compound  space group  case  theory  remark  theoretical bandgap [eV]  measured
RbSiH3  P21/m  -  evGW@r2SCAN  -  4.72  -
TaAl  P63/mmc  -  DFT (r2SCAN)  -  0.00  TaAl (phase not stated): band gap 0 eV (metallic, no gap)
Mg2Cd3S5  R3m  at 2 GPa  DFT (r2SCAN)  -  2.23  -
TaTe2H  R3m  -  rVV10  -  1.21  -
HgF2  Fm-3m  -  hybrid DFT (HSE06)  -  2.88  -
NaAgCdSnS4  I-4  -  hybrid DFT (HSE06)  -  2.02  -
Sr2IrH5  I4mm  +3.6% uniaxial strain along [001], other dimensions held  mBEEF  -  0.97  -
PbSTe  P6_3mc  -  hybrid DFT (HSE06)  -  0.00  -
In4Al2P3Sb3  P3m1  +1.6% uniaxial strain along [11-20]  DFT (r2SCAN)  -  0.00  -
YMoN3  Ama2  -0.75% biaxial strain in the (010) plane  MN15  -  3.74  -
CuPt4  I4/m  +1.6% biaxial strain in the (001) plane  r2SCAN-L  -  0.00  -
In4GaSb5  Imm2  -  r2SCAN+rVV10  doubtful: the gap is so narrow that the bands may be crossed or inverted  0.02  Ga0.2In0.8Sb (alloy, F-43m): band gap 0.23 eV (polycrystal, 300 K, electrical and optical)
Y2AlSi2  Immm  -  HSE12s  -  0.00  -
LaSAt  C2/m  -  HSE06+D3(BJ)  -  3.02  -
Ti2MoPd  Fm-3m  -  hybrid DFT (HSE06)  -  0.00  -
TaAuAl  P4/nmm  -  hybrid DFT (HSE06)  -  0.00  -
Sc3PdN  I4/mcm  on the lattice of Sc3PdO  HISS  -  0.00  -
In2NP  P3m1  -  r2SCAN+D4  -  0.00  -
GaAlB2P4  Amm2  -  WC  -  0.64  -
Ti2TaAl9  Fmmm  -  hybrid DFT (HSE06)  -  0.00  -
Ti4Pt4Si3Ge  P-43m  -  DFT-PBEsol  -  0.87  -
AlVO4  F-43m  at 4.5 GPa  GW (G0W0@PBE)  -  6.64  -
La3As2Bi  P-3m1  -  hybrid DFT (HSE06)  -  0.00  -
ScTiFe4  F-43m  -  BEEF-vdW  doubtful  0.00  -